First-principles data

Compound; Space group; System; Functional; Result
Cu; Fm-3m; Mo-C pair (Mo on Cu's site and interstitial C), 108-site supercell, 4.09 Å apart, sharing 1 host neighbour, C beside 6 Cu; r²SCAN; "change in the relaxation volume on pairing 0.2 Å³; largest displacement of a host atom 0.16 Å; Bader charge of Mo 0.54 e; shortest Mo-Cu distance 2.54 Å; displacement of Mo off the lattice site 0.04 Å; Bader charge of C -0.94 e"
Al; Fm-3m; F-F pair (F off-centre on a vacant Al site), 108-site supercell, 2.27 Å apart, on lattice sites 2.82 Å apart, sharing no host neighbours, each F beside 2 Al; r²SCAN; "change in the relaxation volume on pairing 0.9 Å³; largest displacement of a host atom 0.15 Å; Bader charge of F -0.97 e; shortest F-Al distance 1.79 Å; displacement of F off the lattice site 1.81 Å"